According to N12, Cu₅Au in P2/m, no. 10 has a mean atomic volume of 12.6 Å³ per atom.

At the HSE level, ZnAl2SiP4 in I-42m shows a min. optical phonon freq. at Γ (imag. as negative) of 122.4 cm^-1.